DFT results

| Compound | Symmetry | System | Method | Remark | WF [eV] |
|---|---|---|---|---|---|
| Fe2Ga3 | P-3m1 | (0001) surface, 19.5 Å film | HSEsol | - | 4.76 |
| MgNbCo₂ | No. 225 | (110) facet, t_film = 4.2 Å | LDA | - | 4.35 |
| AuAgSn₂ | No. 11 | (001) facet, t_film = 21.1 Å | vdW-DF3-opt2 | - | 4.37 |
| Hf3TaMn4 | P4/mmm | (110) surface, 6.6 Å film | GGA-PBEsol | - | 4.49 |
| PtAl | - | thin (110)-oriented layer, thickness t ≈ 9 Å | r²SCAN | - | 4.76 |
| TiW₈ | No. 139 | (110) facet, t_film = 13.4 Å | GGA-PBEsol | - | 4.89 |
| ScRhCu2 | I4/mmm | (100) surface, 7.3 Å film | LDA+SOC | - | 4.01 |
| Ta3Nb4Rh | - | (110) film, about 9 Å thick, with Mo for the outermost Nb | HISS | - | 4.68 |
| TiTaAl | - | thin (10-10)-oriented layer, about 8 Å thick, with gallium in place of the outermost aluminum | HSE06 | - | 4.00 |
| Al₅Se₈ | No. 216 | (001) facet, t_film = 5.2 Å | GGA-PBEsol | - | 5.73 |
| Ca2PtAu | P21/m | (110) surface, 10.2 Å film | r²SCAN+SOC | - | 3.89 |
| Co3Pt3Ni2 | Immm | (100) surface, 3.6 Å film | r²SCAN | - | 4.90 |
| CsPtF₆ | No. 166 | (11-20) facet, t_film = 12.0 Å | BLYP | - | 7.46 |
| PdAuIn | R-3m | (11-20) surface, 8.8 Å film | r²SCAN+SOC | - | 4.43 |
| Hf₂IrSi₂ | No. 127 | (100) facet, t_film = 9.3 Å | LDA | - | 4.22 |
| Au₃InSbBi | No. 11 | (010) facet, t_film = 8.2 Å | GGA-PBEsol | - | 4.07 |
| CoSn₄ | No. 125 | (100) facet, t_film = 12.4 Å | r²SCAN+rVV10 | - | 4.26 |
| Nb₅Al₃ | No. 140 | (101) facet, t_film = 4.5 Å | GGA-PBEsol | - | 4.06 |
| LaMn₆Sn₄Ge₂ | No. 191 | (10-11) facet, t_film = 8.1 Å | r²SCAN | doubtful | 4.35 |
| Ti₃Fe₂Ga | No. 123 | (110) facet, t_film = 4.1 Å | rMS-RPBEl | - | 4.05 |
| PtAgBi2 | P-3m1 | (11-20) surface, 8.9 Å film | LDA | - | 4.60 |
| CrWN₂ | No. 160 | (11-20) facet, t_film = 8.5 Å | r²SCAN | not the ground state | 4.59 |
| ScPdGa | P-62m | (10-10) surface, 12.6 Å film | TASK | - | 3.26 |
| TiPtAu | - | thin (001)-oriented layer, slab thickness of about 8 Å, indexed in the ordered cell, Au atoms nearest the surface replaced with Zn | LDA | - | 4.80 |